- rhombohedral K2Sn2O3: r²SCAN+rVV10 net moment 0.0 μB per atom
- MnRhGe (Pnma): DFT (r2SCAN) net moment 1.3 μB per atom
- Rb2CuBr5 (I4mm): r²SCAN+rVV10 net moment 0.0 μB per atom
- Na4SnO3 (Cc, #9): HSEsol net moment 0.0 μB per atom